DFT results

With r2SCAN+rVV10, we obtain for rhombohedral LaTe$_{2}$Y (R$\bar{3}$m, rhombohedral) a real dielectric function ε$_{1}$(633 nm) of -1.4 and an imaginary part of the dielectric constant at a wavelength of 633 nm of 3.8.

Calculations on orthorhombic Au$_{2}$Pd$_{3}$Zn (Cmmm, orthorhombic) with DFT-r2SCAN yield a real dielectric function ε$_{1}$(633 nm) of -9.3 and an imaginary part of the dielectric constant at a wavelength of 633 nm of 18.

With DFT-r2SCAN, we obtain for SmCo2Si2 (I4/mmm) a real dielectric function ε$_{1}$(633 nm) of -1.3 and an imaginary part of the dielectric constant at a wavelength of 633 nm of 13.

Calculations on tetragonal Fe$_{5}$IrRh$_{4}$ (P4/mmm, tetragonal) with DFT-r2SCAN yield a real dielectric function ε$_{1}$(633 nm) of 3.8 and an imaginary part of the dielectric constant at a wavelength of 633 nm of 24.

With DFT-r2SCAN, we obtain for trigonal Pd$_{6}$SnY$_{2}$ (P$\bar{3}$m1, trigonal) a real dielectric function ε$_{1}$(633 nm) of 0.80 and an imaginary part of the dielectric constant at a wavelength of 633 nm of 21.

Calculations on rhombohedral AlAu$_{4}$LaSc$_{2}$ (R$\bar{3}$m, rhombohedral) with DFT-r2SCAN yield a real dielectric function ε$_{1}$(633 nm) of -9.3 and an imaginary part of the dielectric constant at a wavelength of 633 nm of 13.

Calculations on trigonal Ag$_{2}$LaSn$_{2}$Y (P3m1, trigonal) with DFT-r2SCAN yield a real dielectric function ε$_{1}$(633 nm) of 0.83 and an imaginary part of the dielectric constant at a wavelength of 633 nm of 24.

With DFT-r2SCAN, we obtain for monoclinic AuIn$_{2}$La$_{8}$ (C2/m, monoclinic) a real dielectric function ε$_{1}$(633 nm) of -8.4 and an imaginary part of the dielectric constant at a wavelength of 633 nm of 24.

With DFT-r2SCAN, we obtain for orthorhombic OPdSc$_{4}$Sn (Cmcm, orthorhombic) a real dielectric function ε$_{1}$(633 nm) of 5.4 and an imaginary part of the dielectric constant at a wavelength of 633 nm of 20.

With DFT-r2SCAN, we obtain for monoclinic Ba$_{2}$Mg$_{5}$Zn$_{4}$ (C2/m, monoclinic) a real dielectric function ε$_{1}$(633 nm) of -11 and an imaginary part of the dielectric constant at a wavelength of 633 nm of 15.

Calculations on orthorhombic CuRu$_{6}$Ta$_{5}$ (Immm, orthorhombic) with DFT-r2SCAN yield a real dielectric function ε$_{1}$(633 nm) of 13 and an imaginary part of the dielectric constant at a wavelength of 633 nm of 23.

Calculations on cubic AlGaLaSc (F$\bar{4}$3m, cubic) with DFT-r2SCAN yield a real dielectric function ε$_{1}$(633 nm) of -1.8 and an imaginary part of the dielectric constant at a wavelength of 633 nm of 28.

Calculations on tetragonal Al$_{4}$Co$_{5}$Fe (P4/mmm, tetragonal) with DFT-r2SCAN yield a real dielectric function ε$_{1}$(633 nm) of 3.6 and an imaginary part of the dielectric constant at a wavelength of 633 nm of 20.

With DFT-r2SCAN, we obtain for Zr3IrPd2 (Cmmm) a real dielectric function ε$_{1}$(633 nm) of -6.7 and an imaginary part of the dielectric constant at a wavelength of 633 nm of 13.

With DFT-r2SCAN, we obtain for orthorhombic AlNb$_{5}$Ta$_{6}$ (Immm, orthorhombic) a real dielectric function ε$_{1}$(633 nm) of -9.2 and an imaginary part of the dielectric constant at a wavelength of 633 nm of 15.

With r2SCAN+rVV10, we obtain for monoclinic BaPdSr (C2/m, monoclinic) a real dielectric function ε$_{1}$(633 nm) of -2.8 and an imaginary part of the dielectric constant at a wavelength of 633 nm of 8.2.

With DFT-r2SCAN, we obtain for tetragonal Ga$_{12}$Mg$_{3}$Zn (P4/mmm, tetragonal) a real dielectric function ε$_{1}$(633 nm) of -49 and an imaginary part of the dielectric constant at a wavelength of 633 nm of 20.

With DFT-r2SCAN, we obtain for rhombohedral AsBa$_{2}$InPd$_{6}$ (R$\bar{3}$m, rhombohedral) a real dielectric function ε$_{1}$(633 nm) of 2.7 and an imaginary part of the dielectric constant at a wavelength of 633 nm of 16.

Calculations on monoclinic Ca$_{2}$Ga$_{2}$Mg$_{3}$ (C2/m, monoclinic) with DFT-r2SCAN yield a real dielectric function ε$_{1}$(633 nm) of -13 and an imaginary part of the dielectric constant at a wavelength of 633 nm of 16.

With DFT-r2SCAN, we obtain for orthorhombic Au$_{4}$CeSi$_{2}$ (Cmmm, orthorhombic) a real dielectric function ε$_{1}$(633 nm) of -2.6 and an imaginary part of the dielectric constant at a wavelength of 633 nm of 16.

Calculations on BiIn2Te3 (Immm) with r2SCAN+rVV10 yield a real dielectric function ε$_{1}$(633 nm) of -4.1 and an imaginary part of the dielectric constant at a wavelength of 633 nm of 26.

Calculations on MgHf2ZrRh4 (R-3m) with DFT-r2SCAN yield a real dielectric function ε$_{1}$(633 nm) of 1.3 and an imaginary part of the dielectric constant at a wavelength of 633 nm of 10.

Calculations on Dy3Tl5 (Cmcm) with DFT-r2SCAN yield a real dielectric function ε$_{1}$(633 nm) of -6.2 and an imaginary part of the dielectric constant at a wavelength of 633 nm of 22.

Calculations on rhombohedral BaIn$_{2}$Sr$_{4}$ (R$\bar{3}$m, rhombohedral) with DFT-r2SCAN yield a real dielectric function ε$_{1}$(633 nm) of -2.1 and an imaginary part of the dielectric constant at a wavelength of 633 nm of 14.

With DFT-r2SCAN, we obtain for orthorhombic H$_{7}$Rh$_{2}$Sr (Cmmm, orthorhombic) a real dielectric function ε$_{1}$(633 nm) of 1.4 and an imaginary part of the dielectric constant at a wavelength of 633 nm of 6.9.

Calculations on pyrite-type PtBi2 (Pa-3) with r2SCAN+rVV10 yield a real dielectric function ε$_{1}$(633 nm) of -1.3 and an imaginary part of the dielectric constant at a wavelength of 633 nm of 36.

Calculations on YMg2Al9 (R-3m) with DFT-r2SCAN yield a real dielectric function ε$_{1}$(633 nm) of -21 and an imaginary part of the dielectric constant at a wavelength of 633 nm of 31.

Calculations on monoclinic AuBa$_{2}$Pd$_{6}$Si (C2/m, monoclinic) with DFT-r2SCAN yield a real dielectric function ε$_{1}$(633 nm) of 1.9 and an imaginary part of the dielectric constant at a wavelength of 633 nm of 20.

Calculations on hexagonal AuC$_{2}$Y$_{3}$ (P6$_{3}$/mmc, hexagonal) with DFT-r2SCAN yield a real dielectric function ε$_{1}$(633 nm) of 5.6 and an imaginary part of the dielectric constant at a wavelength of 633 nm of 33.

Calculations on Ba2Pt4Ga3Si (P-4m2) with DFT-r2SCAN yield a real dielectric function ε$_{1}$(633 nm) of -9.5 and an imaginary part of the dielectric constant at a wavelength of 633 nm of 15.

Calculations on tetragonal AuBa$_{2}$Mg (P4/mmm, tetragonal) with DFT-r2SCAN yield a real dielectric function ε$_{1}$(633 nm) of 0.61 and an imaginary part of the dielectric constant at a wavelength of 633 nm of 10.

With DFT-r2SCAN, we obtain for cubic Co$_{3}$NSn (Fd$\bar{3}$m, cubic) a real dielectric function ε$_{1}$(633 nm) of 4.7 and an imaginary part of the dielectric constant at a wavelength of 633 nm of 22.